First-principles data

r2SCAN+U predicts that SrTi3O4 (P21/m) has a calculated least direct gap of 0.36 eV.
r2SCAN+rVV10 gives PbZr3O2 (Cmcm) a formation energy of -1.96 eV/atom.